Calculated properties

compound & case & method & remark & change in the vacuum energy level from the adsorbate-free to the adsorbate-covered surface [eV] \\
\hline
α-cristobalite SiO$_{2}$(101) slab with single (Q3) silanols at a coverage of 4.9 nm⁻² & adsorbed product of the step O-SiMe3* + AlMe3 → O-AlMe2* + SiMe4 (earlier: SiMe3(NMe2) binds at O-H and loses NMe2 as HNMe2), coverage = 0.61/nm2 & r2SCAN on r2SCAN+rVV10 geometries & the product may have lower forms & -0.03 \\